{"formula": "K3Cr2P3S12", "sg": "P21/c", "xc": "BLYP", "remark": "it relaxed far from the starting structure", "lattice constant a [Å]": 10.333, "lattice constant b [Å]": 13.253, "lattice constant c [Å]": 20.045, "cell angle β [degrees]": 113.08}
{"formula": "α-MnS", "sg": "Fm-3m", "xc": "revPBE+D3", "remark": "D3 may have made this false", "lattice constant a [Å]": 5.025, "experimental value": "a = 5.223 Å (rock salt, 298 K, X-ray diffraction)"}